First-principles data

Formula & System & Theory & Remark & Result \\
\hline
single gas-phase pair of neutral Rh and Ag atoms & zero of energy at infinitely separated atoms, lowest electronic state obtained & scalar-relativistic CCSD(T) & not checked against measurements & two-body interaction energy at 1.6 Å separation 14.67 eV; two-body interaction energy at 1.8 Å separation 5.322 eV; two-body interaction energy at 2 Å separation 0.929 eV; two-body interaction energy at 2.2 Å separation -0.948 eV; two-body interaction energy at 2.4 Å separation -1.590 eV \\
a-HfO₂-coated a-InGaZn₄O₇ & Ga atom (bonded to 3 O at 1.88 to 1.94 Å and 1 N at 1.90 Å; bonded to the added N; at the interface) at an O vacancy with 2 N in place of 2 O beside it (charge 0; 1.1 Å into the amorphous InGaZn4O7 from the interface) in a stack & PBEsol ΔSCF on HSE06 geometries & atoms' shifts narrowly missed their lab check; one small model of the interface; includes a wider rearrangement of the stack & Ga 2p core-level shift with respect to the mean binding energy in the interior of a-InGaZn₄O₇ without the defect -0.52 eV; initial-state term of the Ga 2p XPS chemical shift, measured from the mean peak position within the amorphous InGaZn₄O₇ layer of the model without the defect -0.26 eV; Ga 2p final-state shift, referenced to the mean peak position in the interior of the pristine amorphous InGaZn₄O₇ -0.26 eV \\